| compound | symmetry | functional | magnetic moment per atom [μB per atom] |
|---|---|---|---|
| As2 Ca1 Co1 Ir1 | No. 119 | r2SCAN meta-GGA | 0.00 |
| F5 Sr1 Yb1 | No. 15 | r2SCAN meta-GGA | 0.14 |
| Li1 Pa1 Rb1 S3 | No. 11 | r2SCAN+rVV10 | 0.00 |
| beta-copper pyrophosphate | - | r2SCAN meta-GGA | 0.00 |
| Be1 Cr1 Te3 Tl1 | No. 11 | r2SCAN+rVV10 | 0.00 |
| Cd1 Cl6 Cr1 Li2 | No. 1 | r2SCAN+U | 0.00 |
| C₁₄H₂₀CoSi₂ | No. 4 | r2SCAN+rVV10 | 0.03 |
| Fe3 Ga2 Ir3 | No. 47 | r2SCAN meta-GGA | 0.00 |
| Na2U2O5F2 | I4/mmm | r2SCAN+U | 0.00 |
| Mo1 O5 Si1 Sr1 | No. 15 | r2SCAN+U | 0.00 |
| Cl8 Mn1 Rb3 Tl3 | No. 166 | r2SCAN+U+rVV10 | 0.33 |
| Fe2 V3 W1 | No. 65 | r2SCAN meta-GGA | 0.25 |